Al3PS3 [#7] by r2SCAN+rVV10 => volume 21 Å³/atom
Eu3SiO5 [#140] by DFT (PBE) => volume 14 Å³/atom